Calculated properties

At the revPBE+D3(BJ) level, ordered In0.25Ga0.75N (No. 156) shows a volume of 12.4 Å³/atom.